DFT results

r2SCAN run on LaRu2Si2N (I4/mmm), +3% uniaxial strain along [110], other dimensions held (remark: without LO-TO splitting) finished: highest optical phonon frequency at Γ = 933 1/cm
HLE17 run on BePb3S4 (No. 121) finished: electron band mass = 1.05 m_e
LDA+SOC run on MoGeO2 (No. 12) (remark: doubtful) finished: density of states within about 0.4 eV of the Fermi energy = 0.410 states/eV per atom
r2SCAN run on SrHfIrAl (No. 216) finished: min. optical phonon freq. at Γ (imag. as negative) = 109.4 1/cm
PBEsol run on TiMoGe (No. 25), on the lattice of TiNbGe (remark: doubtful) finished: intraband plasma frequency ω_p (isotropic average) = 2.696 eV
r2SCAN run on Li2HgSiSe4 (I-42m) (remark: without LO-TO splitting) finished: highest optical phonon frequency at Γ = 437 1/cm
HISS run on ScPb (Cmcm) finished: V/N = 25.0 Å3/atom
WC run on B3 BeS finished: computed E_g^dir = 5.551 eV
r2SCAN+rVV10 run on Cr2MoVN4 (P3m1), +2.4% biaxial strain in the (0001) plane finished: density of states within about 0.2 eV of the Fermi energy = 0.544 states/eV per atom, strain-induced change in total energy = 21.44 meV/atom, average in-plane stress (tensile positive) = 15.91 GPa
N12 run on YTiAl4 (No. 216), on the lattice of YScAl4 finished: density of states within about 0.2 eV of the Fermi energy = 0.549 states/eV per atom
HSE06+D3 run on Ca2Al2S2Se3 (P-3m1) (remark: without LO-TO splitting) finished: highest optical phonon frequency at Γ = 582 1/cm
r2SCAN run on W2Ru2CN (No. 44), on the lattice of Ti2Ru2CN finished: density of states within about 0.2 eV of the Fermi energy = 0.579 states/eV per atom, intraband plasma frequency ω_p (isotropic average) = 3.276 eV, ρ_0λ averaged over transport directions = 16.63 10⁻¹⁶ Ω m²
PBEsol run on CdHgZn2S4 (Cm) finished: formation energy = -0.60 eV/atom
PET-OMAD-S (machine-learned potential) run on Sr3Hg2Mg2P4 (No. 164) finished: bulk elastic modulus = 52 GPa
r2SCAN run on Hf2SSe3 (No. 164) finished: directional harmonic mean hole mass ⟨1/m_h*⟩⁻¹ = 0.285 m_e
LDA+SOC run on RhPd3 (No. 139), on the lattice of RhCu3 finished: density of states within about 0.2 eV of the Fermi energy = 1.617 states/eV per atom
rVV10 run on W3MoSe8 (No. 187), -2.4% biaxial strain in the (0001) plane finished: min. optical phonon freq. at Γ (imag. as negative) = 14.91 1/cm
SevenNet-l3i5 (machine-learned potential) run on Co2RhNi3Mg6 (No. 71) finished: bulk elastic modulus = 100 GPa
LDA run on V5Pb (No. 65) finished: density of states within about 0.2 eV of the Fermi energy = 0.938 states/eV per atom
RPA@r2SCAN run on Ca2GeSiN4 (No. 82) finished: formation energy = -1.03 eV/atom
HISS run on VNbC2 (No. 187), on the lattice of TaNbC2 finished: computed band-gap energy = 0.00 eV
M06-SX run on Mg5ZnO6 (R32), +1% biaxial strain in the (0001) plane finished: computed E_g^dir = 4.708 eV
r2SCAN run on YInGa2N4 (No. 82), -1.2% biaxial strain in the (001) plane finished: V/N = 13.8 Å3/atom
MN15-L run on Sb3AlN3P (No. 156), on the lattice of In3AlN3P finished: density of states within about 0.2 eV of the Fermi energy = 0.343 states/eV per atom
PET-MAD-S 1.6+D3(BJ) (machine-learned potential) run on B5N4Sb (No. 82) finished: bulk elastic modulus = 201 GPa
HSE06 run on CaSrBiAsO6 (No. 146) finished: computed E_g^dir = 3.990 eV
r2SCAN run on CuHg2AlTe4 (No. 8) finished: calculated density = 6.667 g/cm^3, mean nearest-neighbour (NN) spacing = 2.651 Å, unit-cell parameter a = 16.52 Å, b lattice parameter = 4.428 Å, cell length c = 7.656 Å, β angle of the conventional unit cell = 116.9 deg
PBEsol run on BaLaAg2Sn2 (P-3m1) finished: bulk elastic modulus = 50 GPa
HSE06+D3(BJ) run on W2Mo2SeS7 (No. 1) finished: electron band mass = 0.53 m_e
r2SCAN+D3(BJ) run on Be2Al2Si2P5N (No. 1) finished: electron band mass = 0.48 m_e
vdW-DF2 run on Al2B4N3P3 (No. 21) finished: directional harmonic mean hole mass ⟨1/m_h*⟩⁻¹ = 0.605 m_e
RPA@r2SCAN run on VRuSi (No. 194) finished: formation energy = -0.46 eV/atom